First-principles data

HSE06 hybrid DFT run on diamond cubic silicon (Fd-3m), substitutional Cr (Cr(Si)) (remark: may be too deep; unreliable, as a larger cell changes the relaxation energy greatly; this method missed its lab check on levels) finished: mean phonon energy of the q → q + 1 hole-capture transition with q = -1 = 32 meV